formula & case & method & remark & mixing enthalpy ΔH_mix with respect to HfVS2Te2 and HfVS2Se2 in the same 2D structure [meV per atom] \\
\hline
VHfS2TeSe & 2D slab & rVV10 & doubtful: it includes the strain energy of another functional's geometry & 0.315 \\